DFT results

Within RPBE//r2SCAN+rVV10, the reaction Ta(NtBu)(NEt2)3 → Ta(NtBu)(NEt2)2* + NEt2* (dissociative adsorption) on bare α-Al2O3(0001) (1.37 nm² cell) (remark: not checked against measurements) is found to have an E(pre-reaction complex) − E(surface) − E(gas-phase reactant) of -0.32 eV, a reaction energy relative to the separated reactants of 0.30 eV and a reaction energy from the separated reactants to the product, at the best site found of -0.34 eV. An O atom (bonded to 2 Ga and 1 Zn at 1.82 to 2.01 Å) in non-crystalline Ga-Zn oxide of metal composition Ga:Zn = 2:1 (defect-free, quenched sample 4) was studied in HSE06 on r2SCAN geometries (remark: such values missed their lab check; a learned potential made the glass), where its C_Q (e²qQ/h) of ¹⁷O equals 5.39 MHz. The reaction Si(SiH3)4(g) → Si(SiH3)3* + SiH3* (dissociative adsorption) at the two atoms of one dimer (bare Si and bare Si) on otherwise H-covered Si(001)-2×1 (2.36 nm² cell) was studied in transition-state theory on rev-vdW-DF2//r2SCAN+rVV10 (remark: r2SCAN+rVV10 missed its lab check on barriers), where its lg(k/s⁻¹) for passage over the barrier from the adsorbed state at 400 °C equals 9.0, its lg(k/s⁻¹) for passage over the barrier from the adsorbed state at 600 °C equals 9.8, its lg(k/s⁻¹) for passage over the barrier from the adsorbed state at 800 °C equals 10.3 and its lg(k/s⁻¹) for passage over the barrier from the adsorbed state at 1000 °C equals 10.6. C2H4/Ge(100)-(2×1) with OH and H on opposite ends of each dimer and every OH on the same side of the row (coverage 0.78 per nm², intact) was studied in r2SCAN+rVV10 (remark: not checked against measurements; at best metastable, as a reacted form is lower in r2SCAN+rVV10), where its E_slab+ads − E_slab − E_ads,free equals -0.33 eV.